Calculated properties

Compound; Case; Theory; Remark; Result
Me-amd* + BH2* formation from BH2N(C(CH3)(NCH3))(CH3)* on a (10-11)-oriented Ru surface; Me-amd: N,N'-dimethylacetamidinate; harmonic transition-state theory on optB88-vdW//rev-vdW-DF2; the same calculation in rev-vdW-DF2 missed its lab check on barriers; "log10(kf/s⁻¹) at 200 °C 1.9; log10(kf/s⁻¹) at 300 °C 4.0; log10(kf/s⁻¹) at 400 °C 5.4; log10 of the reverse rate constant in s⁻¹ at 300 °C, per site at unit coverages 2.9; log10 of the reaction probability per incident gas molecule at 300 °C 0.0"
bond-breaking step BF2* → BF* + F* on boron-precovered molybdenum (321), 23.4 B nm⁻²; cell cross-section 1.11 nm^2; harmonic transition-state theory on r2SCAN+rVV10//rev-vdW-DF2; "the same calculation in rev-vdW-DF2 missed its lab check on clean surfaces' barriers; the layer has a lower arrangement that the search missed; the barrier may be too high, as the path starts above the reactants' lowest state; the surface itself rearranges; the layer rearranges into a lower form than its reference"; "log10(kf/s⁻¹) at 200 °C 0.4; log10(kf/s⁻¹) at 300 °C 2.5; log10(kf/s⁻¹) at 400 °C 3.9"
reaction Ir(EtCp)(cod)* + H* → Ir(cod)* + EtCpH* on Ir(111); EtCpH: 1-ethylcyclopentadiene, cod: 1,5-cyclooctadiene; harmonic transition-state theory on rev-vdW-DF2; "this method missed its lab check on barriers; the path may rise further; only an estimate, as no saddle converged"; "log10 of the forward rate constant in s⁻¹ at 200 °C, per site at unit coverages 3.1; log10 of the forward rate constant in s⁻¹ at 300 °C, per site at unit coverages 4.6; log10 of the forward rate constant in s⁻¹ at 400 °C, per site at unit coverages 5.7; log10 of the reverse rate constant in s⁻¹ at 300 °C, per site at unit coverages -15.5"
the reaction RhO(CH2CHCH2)* → RhO* + CH2CHCH2* on Rh(211); -; harmonic transition-state theory on r2SCAN+rVV10//rev-vdW-DF2; "the same calculation in rev-vdW-DF2 missed its lab check on barriers; the slab's lower magnetic state isn't used"; "log10(kf/s⁻¹) at 200 °C 10.3; log10(kf/s⁻¹) at 300 °C 10.7; log10(kf/s⁻¹) at 400 °C 11.1; log10 of the reverse rate constant in s⁻¹ at 300 °C, per site at unit coverages 7.3"